DFT results

formula  space group  system  theory  remark  theoretical E_gap [eV]
C14H24Si2  C2/m, #12  -  DSH  -  7.67
alpha-Bi2SeO5  Aem2, #39  -  LDA  -  2.73
PdMnP  P-62m, #189  all spins aligned parallel  HSE06  -  0.00
Sn2Ge3STe4  C2/m, #12  -  HSE06  -  0.42
FeMnV  P4/nmm, #129  -  LDA  doubtful: the cell isn't fully relaxed  0.00
InAuPd  I4mm, #107  under uniaxial strain of -2.25% in the [001] direction, other dimensions fixed  r2SCAN+rVV10  -  0.00
ZnI2  -  2D sheet  WC  -  1.98
NiCoZr  Cmcm, #63  -  LDA  -  0.00